Ag4C2S5O (P1) by r2SCAN meta-GGA (remark: doubtful: the cell and its end members may not have kept one structure) → mixing energy relative to Ag2CO3 and Ag2CS3 in the P21/m structure -6.017 meV per atom
Ag4C2SO5 (Pm) by r2SCAN meta-GGA (remark: doubtful: the cell and its end members may not have kept one structure) → mixing energy relative to Ag2CO3 and Ag2CS3 in the P21/m structure 2.355 meV per atom
Ag4C2S3O3 (Pm) by DFT-LDA (remark: doubtful: it includes the strain energy of another functional's geometry) → mixing energy relative to Ag2CO3 and Ag2CS3 in the P21/m structure 3.403 meV per atom